DFT results

## diamond cubic elemental silicon (space group No. 227), defect pair of interstitial chromium and aluminum on a lattice site, charge state 0, total spin 5/2, approximate point group C3v
PBEsol on HSE06 geometries results
N↑ − N↓ summed over all Al atoms: 0.11 electrons
N↑ − N↓ summed over all Cr atoms: 3.25 electrons
N↑ − N↓ summed over all Si atoms: 1.64 electrons

## amorphous In-Ga-Zn oxide (In:Ga:Zn = 5:1:3), O atom (neighbours Ga at 1.83 Å (which has 5 O), In at 2.10 Å (5 O), In at 2.16 Å (4 O); 3.34 Å from the defect) at an O vacancy (charge 0; the missing O was bonded to 3 In and 1 Zn; nearest metals In at 1.7 Å, In at 1.8 Å, In at 2.7 Å, Zn at 2.7 Å and In at 3.6 Å)
LAK ΔSCF on r2SCAN geometries results
remark: not checked against measurements; a learned potential made the glass
O 1s XPS binding energy shift vs. the mean over O atoms in the defect-free film: -0.26 eV

## orthorhombic nickel monosilicide (NiSi) (space group No. 62), interstitial sulfur
RPBE results
remark: not checked against measurements; a host atom left its site as it relaxed
defect formation energy relative to the lowest-energy S site at the Ni-rich limit where a native defect becomes spontaneous: 3.09 eV
defect formation energy relative to the lowest-energy S site at the Si-rich limit where a native defect becomes spontaneous: 1.73 eV
formation energy relative to the most stable S site, at the midpoint of the chemical potential range: 2.15 eV

## Ta ad-cluster of 6 atoms on Cu(111), without surface reaction
PBEsol results
remark: the same calculation in r2SCAN+rVV10 missed its lab check; a larger cell may hold a lower, longer shape
energy of the heaped or upright form less the flat-lying form: -0.45 eV

## SrTiO<sub>3</sub> in the perovskite structure with 1 Nb and 1 N substituting for Ti and O, respectively, per 8 f.u., minimum-energy configuration among those sampled, fully optimized, P1 symmetry, a ≤ b ≤ c in pseudocubic notation
PBEsol results
remark: not checked against measurements
lattice parameter a: 3.889 angstrom
b-axis lattice constant: 3.891 angstrom
length of lattice vector c: 3.956 angstrom
volume per formula unit: 59.86 Å^3
average M–X–M angle between connected octahedra: 168.7 degrees
greatest deviation of any interaxial angle from 90°: 0.1 degrees

## indium gallium oxide (amorphous, 1 In per 1 Ga), In atom (bonded to 5 O; 2.77 Å from the defect) at interstitial H (charge -1; as a hydroxyl; nearest metals Ga at 2.5 Å, In at 2.6 Å, In at 2.8 Å, In at 2.9 Å and In at 3.0 Å)
HSE06 on r2SCAN geometries results
remark: such values missed their lab check, which had only other elements; a learned potential made the glass; metals trap two of the electrons, and in HSE06 such forms are almost never as stable as charge +1; includes a lasting rearrangement of the glass; the sign means little, as η is near 1
¹¹⁵In nuclear quadrupole coupling constant (C_Q): -292 MHz

## methylated a-SiO<sub>2</sub> (SiOCH model) with 2.8 Si-CH<sub>3</sub> and 1.4 OH per nm², reaction O-H* + HfCp2Cl2 → O-Hf(C5H5)2Cl* + HCl (HfCp2Cl2 = dichlorobis(cyclopentadienyl)hafnium), 1.45 nm² supercell, gas pressure 10 Pa
transition-state theory on r2SCAN+rVV10 results
remark: not checked against measurements; one patch of a glass that a learned potential made; the slab may have a lower form
Arrhenius activation energy of the gaseous product's desorption step, 250 °C: 0.37 eV
lg(A/s⁻¹), desorption of the gaseous product, T = 250 °C: 15.3
common logarithm of k<sub>des</sub> in s⁻¹ for the volatile product at 250 °C: 11.7

## an isolated pair of neutral Mn and Lu atoms, lowest electronic state found, relative to the separate atoms
scalar-relativistic PBE0 results
remark: not checked against measurements
E<sub>int</sub> at R = 1.3 Å: 26.21 eV
E<sub>int</sub> at R = 1.4 Å: 16.18 eV
E<sub>int</sub> at R = 1.5 Å: 9.822 eV
E<sub>int</sub> at R = 1.6 Å: 6.115 eV
E<sub>int</sub> at R = 1.8 Å: 2.427 eV
E<sub>int</sub> at R = 2 Å: 0.798 eV

## process NH<sub>3</sub> + Si<sub>2</sub>H<sub>6</sub> → SiH<sub>3</sub>(NH<sub>2</sub>) + SiH<sub>4</sub> in the aqueous phase, purely implicit solvation in pure water, undissociated molecules at 1 M
ωB97M-V/C-PCM//B3LYP-D4 results
remark: checked against only a few measurements
G(products) − G(reactants) at 25 °C: -42.9 kJ/mol

## wurtzite GaN with In on 33.3% of the cation sites, (0001) film at -2% biaxial strain, one quasi-random Ga32In16N48 cell, lowest unconstrained path found for polarization reversal in 48 formula units
r2SCAN+rVV10 results
transition-state cell volume normalised by the number of cation sites: 25.26 Å^3
c/a at the transition state: 1.732
calculated electronic band gap (at the transition state): 1.34 eV

## Al(CH3)ClF adsorbed on Al/Rh-terminated RhAl(110)
detailed balance with unit sticking on rev-vdW-DF2 results
remark: this method missed its lab check on binding energies; some starts fell apart, so it may be short-lived
log10 k<sub>des</sub> (s⁻¹) at 200 °C: -1.8
log10 k<sub>des</sub> (s⁻¹) at 300 °C: 1.6
log10 k<sub>des</sub> (s⁻¹) at 400 °C: 3.9

## zinc-blende cadmium(II) sulfide, phosphorus at the sulfur position
DD-RSH-CAM results
remark: this method missed its lab check
minimum stable charge q<sub>min</sub>: -1 e